First-principles data

1. LiK<sub>3</sub>P<sub>2</sub>O<sub>7</sub> (001) surface [C222<sub>1</sub>, orthorhombic], top layer half a plane of K, then O, from the bulk band edges: HSE06 hybrid DFT electron affinity -0.92 eV
2. C<sub>10</sub>H<sub>8</sub>CoN<sub>6</sub>O<sub>4</sub>S<sub>2</sub> (111) surface [P-1, triclinic], top layer H (out of CHN), then H and C, from the bulk band edges: r2SCAN+rVV10 electron affinity 4.29 eV
3. Ag3CuIn4Te8 [P-4], (110) surface, ending in Te over Ag2In2Te2, from the bulk band edges: r2SCAN+rVV10 electron affinity 4.57 eV
4. AlPSe<sub>3</sub>S (1-11) surface [P1, triclinic], top layer half a plane of Se, then S, from the bulk band edges: r2SCAN+rVV10 electron affinity 5.21 eV
5. VTiY<sub>2</sub>O<sub>6</sub> (001) surface [P2<sub>1</sub>/c, monoclinic], top layer half a plane of Y<sub>2</sub>O<sub>2</sub>, then 2 O, TiV, 2 O, Y<sub>2</sub>O<sub>2</sub> and 2 O, from the bulk band edges: HSE06 hybrid DFT electron affinity 0.58 eV
6. VMg<sub>2</sub>N<sub>3</sub> (111) surface [C2/c, monoclinic], top layer N, then Mg<sub>2</sub>VN<sub>2</sub>, from the bulk band edges: r2SCAN meta-GGA electron affinity 3.17 eV
7. MgCu<sub>2</sub>SiSeS<sub>3</sub> (001) surface [Cm, monoclinic], top layer half a plane of Cu, then SeS, from the bulk band edges: HSE06 hybrid DFT electron affinity 2.88 eV
8. Ta<sub>2</sub>O<sub>11</sub>Se<sub>2</sub> (0001) surface [R-3m, rhombohedral], top layer O, then Se, from the bulk band edges: HSE06 hybrid DFT electron affinity 5.94 eV